DFT results

Calculations on TaRu3Ge2 [P4/mmm] with DFT-PBEsol yield an a of 2.992 Å, a c lattice constant of 9.453 Å, a theoretical density of 12.35 g/cc, an average nearest-neighbour interatomic distance of 2.601 Å, a shortest Ge–neighbor distance in the first coordination shell of 2.562 Å and a maximum first-shell bond length around germanium of 2.608 Å.
With DFT-PBEsol, we obtain for Ti2Ta3WC3 [P3m1] an a of 3.051 Å, a c lattice constant of 14.54 Å, a theoretical density of 12.16 g/cc and an average nearest-neighbour interatomic distance of 2.140 Å.
Calculations on Mg2Sc6O [Fm-3m] with DFT-r2SCAN yield an a of 9.105 Å, a theoretical density of 2.942 g/cc and an average nearest-neighbour interatomic distance of 2.454 Å.
With DFT-r2SCAN, we obtain for Zn5S4Te [I-4m2] an a of 3.930 Å, a c lattice constant of 27.46 Å, a theoretical density of 4.563 g/cc and an average nearest-neighbour interatomic distance of 2.377 Å.
Calculations on BiSb3S6 [Cm] with rVV10 yield an a of 20.12 Å, a cell parameter along the b axis of 3.975 Å, a c lattice constant of 7.056 Å, a theoretical density of 4.812 g/cc, an average nearest-neighbour interatomic distance of 2.662 Å and a lattice angle β of the conventional cell of 110.4 °.
Calculations on Al3NPAs [Imm2] (at 7.5 GPa) with DFT-r2SCAN yield an a of 3.620 Å, a cell parameter along the b axis of 3.623 Å, a c lattice constant of 14.66 Å, a theoretical density of 3.468 g/cc, an average nearest-neighbour interatomic distance of 2.137 Å and a shortest As–neighbor distance in the first coordination shell of 2.335 Å.
Calculations on TlInCd2F4Cl2 [I4mm] (at 2 GPa) with DFT-r2SCAN yield an a of 6.209 Å, a c lattice constant of 10.51 Å, a theoretical density of 5.665 g/cc, an average nearest-neighbour interatomic distance of 2.388 Å, a shortest Cd–neighbor distance in the first coordination shell of 2.219 Å and a maximum first-shell bond length around cadmium of 2.505 Å.
With DFT-r2SCAN, we obtain for SrCaSb [I4/mmm] (at 2 GPa) an a of 4.802 Å, a c lattice constant of 17.09 Å, a theoretical density of 4.204 g/cc, an average nearest-neighbour interatomic distance of 3.298 Å, a shortest Ca–neighbor distance in the first coordination shell of 3.285 Å and a maximum first-shell bond length around calcium of 3.827 Å.